{"formula": "interstitial O2 in a-InGaZnO with In:Ga:Zn = 3:2:1", "case": "EF at the CBM, relative to O2 gas", "xc": "HISS", "remark": "a learned potential made the glass; not checked against measurements, and a related check on crystals missed; without dispersion", "standard deviation among sites neighboring voids of the formation energy of the defect with charge 0 [eV]": 0.41, "standard deviation among sites neighboring voids of the formation energy of the defect with charge -1 [eV]": 0.34, "standard deviation among sites neighboring voids of the formation energy of the defect with charge -2 [eV]": 0.41}
{"formula": "an interstitial N2 molecule in amorphous In-Zn oxide (In:Zn = 1:3)", "case": "Fermi level at the conduction band minimum, against N2 gas", "xc": "DD-PBE0", "remark": "a learned potential made the glass; not checked against measurements; without dispersion", "standard deviation among sites neighboring voids of the formation energy of the defect with charge 0 [eV]": 0.47}
{"formula": "interstitial molecular N2 in low-density amorphous InGaZnO4 (ρ = 5.53 g/cm³)", "case": "EF at the CBM, relative to N2 gas", "xc": "r²SCAN", "remark": "a learned potential made the glass; not checked against measurements; without dispersion", "standard deviation among sites neighboring voids of the formation energy of the defect with charge 0 [eV]": 0.35}
{"formula": "interstitial H2 in a-InGaZnO with In:Ga:Zn = 1:1:2", "case": "EF at the CBM, relative to H2 gas", "xc": "r²SCAN", "remark": "a learned potential made the glass; not checked against measurements", "standard deviation of the formation energy of intact H2 over void-adjacent sites in charge state 0 [eV]": 0.15}
{"formula": "interstitial O2 in a-InGaZnO with In:Ga:Zn = 3:1:2", "case": "EF at the CBM, relative to O2 gas", "xc": "r²SCAN", "remark": "a learned potential made the glass; not checked against measurements, and a related check on crystals missed; without dispersion", "standard deviation among sites neighboring voids of the formation energy of the defect with charge 0 [eV]": 0.56, "standard deviation among sites neighboring voids of the formation energy of the defect with charge -1 [eV]": 0.32, "standard deviation among sites neighboring voids of the formation energy of the defect with charge -2 [eV]": 0.33}
{"formula": "interstitial O2 in amorphous In-Zn-O (In:Zn = 1:2)", "case": "EF at the CBM, relative to O2 gas", "xc": "HISS", "remark": "a learned potential made the glass; not checked against measurements, and a related check on crystals missed; without dispersion", "standard deviation among sites neighboring voids of the formation energy of the defect with charge 0 [eV]": 0.29, "standard deviation among sites neighboring voids of the formation energy of the defect with charge -1 [eV]": 0.29, "standard deviation among sites neighboring voids of the formation energy of the defect with charge -2 [eV]": 0.24}
{"formula": "one added water molecule (whole or as two hydroxyls) in amorphous In-Ga-Zn oxide (In:Ga:Zn = 2:1:3)", "case": "Fermi level at the conduction band minimum, against water vapour", "xc": "DD-PBE0", "remark": "a learned potential made the glass; not checked against measurements, and a related check on crystals missed; without dispersion", "standard deviation over sites beside voids of the formation energy (charge 0, as two hydroxyls) [eV]": 0.33, "standard deviation over sites beside voids of the formation energy (charge 0, as a whole molecule) [eV]": 0.36}
{"formula": "interstitial N2 in a-InGaZnO with In:Ga:Zn = 4:2:3", "case": "EF at the CBM, relative to N2 gas", "xc": "HSE06 (relaxed in HSE06)", "remark": "a learned potential made the glass; not checked against measurements; without dispersion", "standard deviation among sites neighboring voids of the formation energy of the defect with charge 0 [eV]": 0.39}
{"formula": "interstitial H2 in a-InGaZnO with In:Ga:Zn = 1:3:6", "case": "EF at the CBM, relative to H2 gas", "xc": "HISS", "remark": "a learned potential made the glass; not checked against measurements", "standard deviation of the formation energy of intact H2 over void-adjacent sites in charge state 0 [eV]": 0.10}
{"formula": "one added water molecule (whole or as two hydroxyls) in amorphous Ga-Zn oxide (Ga:Zn = 1:5)", "case": "Fermi level at the conduction band minimum, against water vapour", "xc": "HSE", "remark": "a learned potential made the glass; not checked against measurements, and a related check on crystals missed; without dispersion", "standard deviation over sites beside voids of the formation energy (charge 0, as two hydroxyls) [eV]": 0.32, "standard deviation over sites beside voids of the formation energy (charge 0, as a whole molecule) [eV]": 0.28}
{"formula": "interstitial N2 in amorphous In-Zn-O (In:Zn = 5:1)", "case": "EF at the CBM, relative to N2 gas", "xc": "HSE06 (relaxed in HSE06)", "remark": "a learned potential made the glass; not checked against measurements; without dispersion", "standard deviation among sites neighboring voids of the formation energy of the defect with charge 0 [eV]": 0.37}
{"formula": "interstitial N2 in a-InGaZnO with In:Ga:Zn = 2:1:2", "case": "EF at the CBM, relative to N2 gas", "xc": "HISS", "remark": "a learned potential made the glass; not checked against measurements; without dispersion", "standard deviation among sites neighboring voids of the formation energy of the defect with charge 0 [eV]": 0.51}
{"formula": "interstitial H2 in amorphous In-Ga-O (In:Ga = 1:5)", "case": "EF at the CBM, relative to H2 gas", "xc": "HSE", "remark": "a learned potential made the glass; not checked against measurements", "standard deviation of the formation energy of intact H2 over void-adjacent sites in charge state 0 [eV]": 0.07}